Calculated properties

formula & space group & case & theory & remark & result \\
\hline
rutile germanium dioxide & - & Tc incorporated on the Ge sublattice ($\mathrm{Tc_{Ge}}$), charge -1, spin 1, about D2h symmetry, nucleus: O with 3 Ge at 1.87 to 1.92 Å, 3.94 Å from the atom with the most spin, mean of 8 alike & PBEsol on HSE06 geometries & - & isotropic ¹⁷O hyperfine coupling a -1.28 MHz; axial ¹⁷O hyperfine coupling b (A∥ = a + 2b) -0.30 MHz; quadrupole coupling eQVzz/h of ¹⁷O 7.73 MHz; net spin on the atom (in its Voronoi cell) 0.002 electrons \\
the reaction CHCHN* → HCN* + CH* on Ni/Si-terminated NiSi(010) (axes b < a < c) & - & - & r2SCAN+rVV10//rev-vdW-DF2 & the same calculation in rev-vdW-DF2 missed its lab check; the barrier may be too low, as DFT didn't follow the whole path & activation barrier from the adsorbed reactant 1.34 eV \\
hexagonal La2O3 & P-3m1 & C on La's site, net spin 2 μB at charge -3 and 1 μB at charge -4 & hybrid DFT (HSE06) & the same atoms are lower as another defect; such energies were too low in their lab check & vertical photoionization energy (electron release from charge -4) 2.01 eV \\
amorphous Ti60Si15N25 & - & melt-quenched & DFT (PBEsol) & a learned potential made the glass & density of states at the Fermi level 0.66 states/(eV atom) \\
reaction Ti(CH3)2(Cp)* → Ti(CH3)(Cp)* + CH3* on Si-terminated TiSi(210) (axes b < c < a) & - & - & rev-vdW-DF2 & - & Ti-C distance in the transition state (breaking bond) 2.88 Å; magnitude of the transition state's imaginary frequency (rigid slab) 106 cm-1; net Bader charge on the adsorbate in the transition state -0.38 e; zero-point correction to the forward barrier -0.04 eV \\
orthorhombic dimolybdenum carbide (Mo$_{2}$C) & #60 & Ga incorporated on the C sublattice ($\mathrm{Ga_{C}}$) & optB86b-vdW on r2SCAN geometries & not checked against measurements & solution energy (against bulk Ga and diamond) 4.56 eV \\
clean wurtzite ZnO(10$\bar{1}$0) & - & ordered monolayer of the carboxylic acid C7H5F9O2 (R-COOH → RCOO* + H*, R = 1H,1H,2H,2H-perfluorohexyl, H* on a surface anion) & rev-vdW-DF2 & not checked against measurements; a small difference, which magnifies errors & reaction energy per added molecule (on going from 1.99 to 2.39 per nm², negative if favourable) -2.1 eV; reaction energy per added molecule (on going from 2.39 to 2.98 per nm², negative if favourable) -3.0 eV \\
amorphous InGaZnO_x (In/Ga/Zn molar ratio 10/1/1) & - & In atom (bonded to 5 O; 2.89 Å from the defect) at interstitial H (charge +1; as a hydroxyl; nearest metals Zn at 2.5 Å, In at 2.8 Å, In at 2.9 Å, In at 2.9 Å and In at 3.0 Å) & LAK on r2SCAN geometries & such values missed their lab check, which had only other elements; a learned potential made the glass & quadrupole coupling C_Q of ¹¹⁵In 279 MHz \\
baddeleyite (zirconia) & - & C–Al defect pair ($\mathrm{C_{O}}$–$\mathrm{Al_{Zr}}$), charge +2, spin 1/2, on the O site with 3 Zr at a mean 2.09 Å, about C1 symmetry, nucleus: C with 2 O at 1.34 to 1.38 Å, 1 Al at 1.94 Å and 1 Zr at 2.63 Å, part of the defect and with the most spin & hybrid DFT (HSE06) & - & isotropic ¹³C hyperfine coupling a 54.3 MHz; axial ¹³C hyperfine coupling b (A∥ = a + 2b) 52.9 MHz; net spin on the atom (in its Voronoi cell) 0.521 electrons; net s spin on the atom (in its PAW sphere) 0.017 electrons; net p spin on the atom (in its PAW sphere) 0.261 electrons \\
H$_{2}$ adsorbed on CO-precovered Mo(110) with 12.5 CO per nm² & - & slab cell with a surface area of 1.12 nm² & RPBE//rev-vdW-DF2 & a rough estimate, and no saddle & energy to press the molecule through the layer, relative to the gas 1.59 eV \\
the gas-phase silylation ReCl5 + SiHCl3 → Re(SiCl3)Cl4 + HCl & - & - & ωB97M-V//ωB97X-D3(BJ) & not checked against measurements; strong spin-orbit coupling is left out; an atom bridges the metal and another atom in the product & reaction enthalpy at 298 K 42.1 kJ/mol; Gibbs energy of reaction at 100 °C and 1 bar 48.1 kJ/mol; Gibbs energy of reaction at 200 °C and 1 bar 50.4 kJ/mol; Gibbs energy of reaction at 300 °C and 1 bar 52.7 kJ/mol; Gibbs energy of reaction at 400 °C and 1 bar 55.1 kJ/mol \\
distorted cubic TaN(100) without adsorbates & - & C atom (bonded to 3 H and Ga, and to Ta of the surface; one of 2 alike) of intact adsorbed GaMe3, coverage = 0.65/nm2 & PBEsol ΔSCF on r2SCAN+rVV10 geometries & its lab check passed, but had no case like this; the thin slab distorts; the surface is metastable, as it has a lower form; the slab is probably too thin, so it may be 0.4 eV off & core-level C 1s binding energy (from the Fermi level, calibrated to one measured line) 284.75 eV \\
zinc-blende gallium arsenide & #216 & Se–Be defect pair ($\mathrm{Se_{As}}$–$\mathrm{Be_{Ga}}$), charge 0, atom: Be with 3 As at 2.28 Å and 1 Se at 2.39 Å, part of the defect & r2SCAN ΔSCF & such values missed their lab check, which had only other elements; one k-point can split like atoms by about 0.3 eV; functionals differ on Be's initial-state shifts & initial-state part of the Be 1s shift (relative to Be on Ga's site at charge -1) 0.58 eV; final-state (screening) part of the Be 1s shift (relative to Be on Ga's site at charge -1) 0.12 eV \\
clean InAs(110) & - & reaction H2S → SH* + H* (dissociative adsorption), in-plane supercell area 1.57 nm² & transition-state theory on RPBE//r2SCAN+rVV10 & r2SCAN+rVV10 missed its lab check on barriers & log10 of the rate of crossing the barrier in s⁻¹ (from the gas at 1 Torr, per free site, 100 °C) -6.7; log10 of the rate of crossing the barrier in s⁻¹ (from the gas at 1 Torr, per free site, 200 °C) -4.9; log10 of the rate of crossing the barrier in s⁻¹ (from the gas at 1 Torr, per free site, 300 °C) -3.7; log10 of the rate of crossing the barrier in s⁻¹ (from the gas at 1 Torr, per free site, 400 °C) -2.8; log10 of the rate constant of crossing the barrier in s⁻¹ (from the adsorbed state, 100 °C) 1.3; log10 of the rate constant of crossing the barrier in s⁻¹ (from the adsorbed state, 200 °C) 3.6 \\
substrate-free Hf$_{0.5}$Zr$_{0.5}$O$_{2}$ film 7 cation layers thick, cut parallel to the (112) plane of the tetragonal P42/nmc crystal & - & orientation given in the axes of a 3.6 × 3.6 × 5.2 Å cell, Hf planes alternating with Zr planes, both faces clean & r2SCAN+rVV10 & not checked against measurements; it may have no barrier to the lower form; only metastable; the k-mesh can miss a band edge & ionisation energy (face with the higher vacuum level) 6.62 eV; ionisation energy (face with the lower vacuum level) 6.49 eV; electron affinity (face with the higher vacuum level) 2.57 eV; electron affinity (face with the lower vacuum level) 2.44 eV \\
gas-phase oxidative addition Rh(MeCp) + Cl2 → Rh(MeCp)Cl2 & - & - & r2SCAN-D4//ωB97X-D3(BJ) & the same calculation in ωB97M-V missed its lab check on transition metals' reaction enthalpies & reaction enthalpy at 298 K -503.4 kJ/mol \\
fluorinated (0001) surface of α-Al$_{2}$O$_{3}$, with terminal and bridging F at 5.1 and 5.1 nm⁻² respectively & - & etch step *AlF2 + *O + HF(g) + HF(g) → *AlF2-F + *O-H + HF(g) (HF splitting its H-F bond over AlF2 and O, with a second HF as the proton's relay), A$_{cell}$ = 1.37 nm² & r2SCAN+rVV10 & other bonds change too; the product isn't quite the equation's & zero-point correction to the reaction energy (from the separated reactants to the separated products) 0.12 eV \\
reaction [Hf(OH)$_{2}$(H$_{2}$O)$_{6}$]²⁺ + C$_{4}$H$_{6}$O$_{5}$ ⇌ [Hf(C$_{4}$H$_{4}$O$_{5}$)(H$_{2}$O)$_{5}$]²⁺ + 3 H$_{2}$O in aqueous solution & - & ligand, in any protonation state: L-malate & ωB97M-V/SMD//B3LYP-D4 with no outer waters & not checked against measurements, and ωB97M-V/SMD's mean absolute error on binding constants is 9.3 log units & log10 of the equilibrium constant at 25 °C 8.0; standard Gibbs energy of reaction at 25 °C -45.8 kJ/mol \\
a Si dangling bond (backed by three O) near the interface of SiO2 on Si0.75Ge0.25(110) strained to Si & - & 4.3 Å into the amorphous SiO2 from interface 2, total charge 0, reaction: Si-H + HCl → Si-Cl + H2 & RPBE & one path at one site in one model; not checked against measurements & energy of the transition state relative to the neutral passivated site alone and HCl in the gas 2.87 eV; energy of the final state relative to the neutral passivated site alone and HCl in the gas 0.38 eV; reaction energy from separated reactants to separated products 0.00 eV \\
β-Si$_{3}$N$_{4}$(0001) (6.0 NH$_{2}$/nm², 6.0 NH/nm²) & - & C atom (in a molecule with no bond to the surface; bonded to 3 H and N; one of 6 alike) of intact adsorbed HfCp(NMe2)3, coverage = 0.67/nm2 & PBEsol ΔSCF on r2SCAN+rVV10 geometries & its lab check passed, but had no case like this & core-level C 1s binding energy (from the vacuum level of the adsorbate-free surface, calibrated to one measured line) 290.14 eV \\
[Co(C$_{2}$H$_{8}$N$_{2}$)(OH)(H$_{2}$O)$_{3}$]2+ (solvent: water) & - & octahedral, singlet, ligand bound by 2 amine N; ligand, in any protonation state: ethylenediamine & B3LYP-D4/C-PCM with 12 explicit outer waters & - & mean bond length from Co to the ligand's amine N 1.935 Å; mean bond length from Co to hydroxide 1.879 Å; mean bond length from Co to water 1.975 Å; number of hydrogen bonds donated to the outer waters 9; number of hydrogen bonds accepted from the outer waters 3 \\
amorphous InGaZnO_x (In/Ga/Zn molar ratio 1/2/1) & - & O atom (bonded to 1 In and 2 Ga; to 1 In, 2 Ga and 1 Zn without the defect; 3.48 Å from the defect) at interstitial H (charge -1; as a hydroxyl; nearest metals Zn at 2.2 Å, Ga at 2.2 Å, In at 2.7 Å, Zn at 2.8 Å and Ga at 3.1 Å) & DFT (r2SCAN) & not checked against measurements; a learned potential made the glass; metals trap two of the electrons, and in HSE06 such forms are almost never as stable as charge +1; without the cell's charged background, about 0.2 eV higher per unit of positive charge; with the core hole its sign may differ & initial-state O 1s binding-energy shift (relative to its element's mean in the defect-free film) -0.11 eV; initial-state O 1s binding-energy shift (relative to the same atom without the defect) -0.58 eV \\
the reaction Ni(iPr-dad)2* → Ni(iPr-dad)* + iPr-dad* on Al/Ni-terminated NiAl(110) precovered with 12.2 Al per nm² & - & 1.64 nm² cell, iPr-dad: 1,4-diisopropyl-1,4-diazabutadiene & harmonic transition-state theory on RPBE//rev-vdW-DF2 & the barrier may be too high, as the path starts above the reactants' lowest state; no saddle was found on the path; may be too fast, as any rise to the separated fragments isn't counted & log10 of the reaction probability per collision from the gas (300 °C) -24.6 \\
Ru(CH3NC(CH3)NCH2)(Me-amd)(CO)2 adsorbed on Ru(0001) precovered with 12.6 Si per nm² & - & 1.59 nm² cell, Me-amd: N,N'-dimethylacetamidinate & r2SCAN+rVV10//rev-vdW-DF2 & the same calculation in rev-vdW-DF2 missed its lab check on clean surfaces; the surface itself rearranges; the layer rearranges into a higher form than its reference, and a lower one may exist; an adsorbed state may be short-lived; the layer has a lower arrangement that the search missed; the search may have missed a lower arrangement of the layer; the clean surface was searched harder than the layer; it binds differently on the clean surface & change in adsorption energy from the clean surface (positive if weaker) 1.79 eV \\